When interstitial H in Y5Mg24 (I-43m) is calculated with DFT-r2SCAN, the change in total cell magnetisation on addition of one hydrogen atom is -0.18 μ_B.

When an interstitial H atom (H_i) in Ni3Fe2 (C2/m) is calculated with DFT-r2SCAN, the change in total cell magnetisation on addition of one hydrogen atom is -0.25 μ_B and the decrease in total magnetic moment on adding one H atom is 0.25 μ_B.

We ran DFT-r2SCAN on an interstitial H atom (H_i) in NbTi3N4 (I4/mmm) and found that its change in total cell magnetisation on addition of one hydrogen atom is 0.00 μ_B.

When an interstitial H atom (H_i) in Cu22MgCa6 (I4mm) is calculated with DFT-r2SCAN, the change in total cell magnetisation on addition of one hydrogen atom is 0.00 μ_B.

We ran revTPSS on interstitial H in Mg4In2N (I41/amd) and found that its change in total cell magnetisation on addition of one hydrogen atom is 0.00 μ_B.

When an interstitial H atom (H_i) in TaZr4Hf3C4N4 (I4/mmm) is calculated with DFT-r2SCAN, the change in total cell magnetisation on addition of one hydrogen atom is 0.00 μ_B.

When an interstitial H atom (H_i) in Lu4SbAs3 (R-3m) is calculated with r²SCAN+rVV10, the change in total cell magnetisation on addition of one hydrogen atom is 0.00 μ_B.

When an interstitial H atom (H_i) in C49 HfGe2 is calculated with DFT-r2SCAN, the change in total cell magnetisation on addition of one hydrogen atom is 0.00 μ_B.